Computed values

r²SCAN gives monoclinic Ga2SrO4 in P21/c (T = 600 K) a 50% quantile of the κL-weighted phonon frequency distribution for a 100 nm grain size of 42 cm-1 and a 90% quantile of the κL-weighted phonon frequency distribution for a 100 nm grain size of 240 cm-1.